Simulation summary

formula	symmetry	system	functional	remark	result
InAl<sub>2</sub>Sb<sub>3</sub>	Cc	(010) surface plane, 6.7-Å-thick slab	DFT-PBEsol	-	E<sub>vac</sub> − E<sub>VBM</sub> 4.82 eV
rocksalt scandium monoselenide	Fm-3m	-	DFT (LDA)	-	density of electronic states g(E) within roughly 0.4 eV on either side of the Fermi level 0.675 states/eV per atom
ZrTi<sub>6</sub>Sb<sub>6</sub>	P6/mmm	(10-11) surface plane, 12.9-Å-thick slab	optB88-vdW	doubtful: it includes the strain energy of another functional's geometry	surface energy per unit area 1.18 J m-2
Pt<sub>8</sub>In	I4/mmm	-	MACE-MPA-0 (machine-learned potential)	-	lowest zone-center optical phonon frequency (negative if imaginary) 77.16 cm⁻¹
ordered Cd<sub>0.125</sub>Zn<sub>0.875</sub>O	Pmm2	nitrogen at the oxygen position (NO) (site 1 of 5), site fraction 1/16	hybrid DFT (HSE06)	doubtful: the cell isn't fully relaxed	calculated widest band gap in the vicinity of the Fermi level 0.480 eV; calculated electronic gap between occupied and empty levels 0.000 eV; net μ<sub>spin</sub> per cell 1 μB; highest spin magnetic moment among all atomic sites 0.569 μB
BeZnSe<sub>2</sub>	Pmn2<sub>1</sub>	(010) surface plane, 7.6-Å-thick slab	DFT (r2SCAN)	-	CBM depth below vacuum 2.78 eV
LaCr2P2	I4/mmm	(101) surface, 10.7 Å film	HSE03	-	net magnetization 1.20 μB/atom
TiPt<sub>2</sub>Cu	P4/mmm	(110) surface plane, 6.8-Å-thick slab	r2SCAN+SOC	-	vacuum work function 4.90 eV